Calculated properties

According to r2SCAN meta-GGA, tetragonal B₂Ni₂Ta in I4/mmm (remark: the magnetic order is undecided) has a magnetic moment of 0.0 μB/atom.
According to r2SCAN meta-GGA, cubic C₆Cs₂GdMnN₆ in Fm3̄m has a magnetic moment of 0.4 μB/atom.
According to r2SCAN meta-GGA, AcSiO2N in Cmc21 has a magnetic moment of 0.0 μB/atom.
At the r2SCAN+rVV10 level, cubic In₅NaS₄Se₄ in F4̄3m shows a magnetic moment of 0.0 μB/atom.
At the r2SCAN meta-GGA level, orthorhombic GaLuO₄Sr in Pnma shows a magnetic moment of 0.0 μB/atom.
At the DFT (PBEsol) level, CoRh in Pmma shows a magnetic moment of 0.0 μB/atom.
According to r2SCAN meta-GGA, cubic Ba₂BiO₆Tl in Fm3̄m has a magnetic moment of 0.0 μB/atom.
According to r2SCAN meta-GGA, orthorhombic F₇In₂Li in Cmme has a magnetic moment of 0.0 μB/atom.
At the r2SCAN+D4 level, monoclinic CH₃SI in P2₁ shows a magnetic moment of 0.0 μB/atom.
According to DFT (PBE), CoBe5 in F-43m has a magnetic moment of 0.0 μB/atom.
According to r2SCAN meta-GGA, monoclinic BaCuF₇Fe in Cc has a magnetic moment of 0.0 μB/atom.
At the r2SCAN+rVV10 level, trigonal CrIY in P3̄m1 shows a magnetic moment of 0.0 μB/atom.
At the r2SCAN meta-GGA level, orthorhombic Gd₂O₇Os in Pmma shows a magnetic moment of 0.0 μB/atom.
According to r2SCAN meta-GGA, cubic NbRhSn in F4̄3m has a magnetic moment of 0.0 μB/atom.
At the r2SCAN meta-GGA level, GdYMg2Au4 in P4/mmm shows a magnetic moment of 0.9 μB/atom.
According to DFT (PBE), K7AsTe2 in C2/m has a magnetic moment of 0.0 μB/atom.